Simulation summary

BrHNa2O (P21/m, monoclinic) by SevenNet-l3i5 (machine-learned potential) -> volume per atom 17.5 Å³ per atom